Crystal; Symmetry; Case; Method; Result
Ti5C4N; Immm, #71; +1.5% biaxial strain in the (010) plane; MACE-MPA-0 (machine-learned potential); "energy difference ΔE with respect to the unstrained lattice 8.992 meV per atom; average of the two in-plane principal stresses (tension taken as positive) 9.197 GPa"
cobalt(II) niobate (CoNb2O6); C2/m, #12; -; PBEsol; largest local spin magnetic moment μ_spin 2.490 Bohr magnetons
Mg5Ru4In; P4/mmm, #123; -; PET-OMat-S (machine-learned potential); "elastic constant C44 54.55 GPa; Poisson's ratio νH in the Hill approximation 0.291"
ScBiO2; R-3m, #166; -; MACE-MPA-0 (machine-learned potential); mean atomic volume 16.1 Å³ per atom
RhSn2; Fm-3m, #225; -; vdW-DF3-opt2; "electronic DOS in a window of about ±0.2 eV centered on the Fermi energy 0.411 states/eV per atom; average vF 7.974 10⁵ m/s; Voigt–Reuss–Hill shear modulus 30.58 GPa; Young's modulus (Voigt–Reuss–Hill average) 83.69 GPa; elastic constant C11 151.6 GPa; elastic constant C12 83.17 GPa"
PbGe3SSe3; Cm, #8; -; r2SCAN+rVV10; calculated min. direct gap 0.589 eV
InGeBi; Cm, #8; -; PBEsol; frequency of the lowest Γ-point optical mode (negative values denote imaginary frequencies) 19.43 cm-1
MgIr2Ga2; P4/mbm, #127; at 6 GPa; OFR2; electronic DOS in a window of about ±0.2 eV centered on the Fermi energy 0.238 states/eV per atom
SnMo3Se6Te2; P3m1; at 4.5 GPa; HSE06; electronic DOS in a window of about ±0.4 eV centered on the Fermi energy 0.425 states/eV per atom
Fe6Pt3PdNi2; P4/mmm, #123; -; HSE12s; calculated band-gap energy 0.00 eV
Y6P2SbAs3; Cm, #8; -; HSE06; electronic DOS in a window of about ±0.4 eV centered on the Fermi energy 0.086 states/eV per atom
K2AuCuSe2; C2/m, #12; on the lattice of Rb2AuCuSe2; DD-RSH-CAM; calculated min. direct gap 3.234 eV
Ge6SnTe8; R-3, #148; +1.5% shear strain between [11-20] and [0001]; rev-vdW-DF2; "energy difference ΔE with respect to the unstrained lattice 0.113 meV per atom; shear stress σs 0.081 GPa"
CsBiCl6; R-3m, #166; -; GW (G0W0@HSE06); calculated band-gap energy 3.53 eV
MgHfN2; P3m1, #156; -1.5% biaxial strain in the (11-20) plane; LDA; calculated min. direct gap 3.159 eV
La2Ni4GeSb3; P-4m2; -; SevenNet-0 (machine-learned potential); formation enthalpy -0.74 eV per atom